[r²SCAN+rVV10] beta-gallium(II) sulfide, treated as non-magnetic: crystal density = 3.91 g/cm3, E_coh = 3.83 eV/atom; vs measured: GaS (P63/mmc): density = 3.86 g/cm³ (298 K)
[GGA-PBEsol] ScNi2Pd4 (010) surface (Cmmm, orthorhombic): surface energy = 2.02 J/m^2
[PBEsol+DMFT at 600 K with a fixed double counting] ThFeC (P4_2/mmc, tetragonal), double counting: fixed, bands: pbesol, kelvin: 600: DMFT magnetic-ion character of the band-edge states (lesser of the two edge values, 0 if there is no gap or a broad band defines it) = 0.00 %
[r²SCAN+rVV10] IrSbTe4 (P1): computed band-gap energy = 0.22 eV
[r²SCAN] MnRhBe2 (Fm-3m): magnetization M = 0.83 μB/atom
[GW (G0W0@r²SCAN)] AlO(NO3) (Pnma, orthorhombic): computed band-gap energy = 7.12 eV
[HSE] SnAs4 (I41/a): computed band-gap energy = 0.00 eV
[r²SCAN+rVV10] BiRu2O5 (P2/m, monoclinic) (remark: the magnetic order is undecided): maximum local moment m_max = 0.86 Bohr magnetons, magnetization = 0.05 T, absolute spin polarisation at the Fermi level = 17 %, ferromagnetic stabilization energy relative to the lowest competing magnetic order = -4 meV per magnetic atom
[GGA-PBEsol] Zr2Fe3Al (P6_3/mmc, hexagonal): ΔE_f = -0.40 eV/atom
[r²SCAN+rVV10] Cd3SnP2S2 (Pmc21): computed smallest valence-to-conduction band separation at the same k-point = 0.74 eV
[r²SCAN+rVV10] Sc3BSe6 (P6_3/m, hexagonal): cell volume per atom = 25.0 Å^3/atom
[r²SCAN] MnRu7Si8 (R3, rhombohedral): maximum local moment m_max = 3.39 Bohr magnetons, magnetization = 0.00 T, absolute spin polarisation at the Fermi level = 0.00 %, ferromagnetic stabilization energy relative to the lowest competing magnetic order = -29 meV per magnetic atom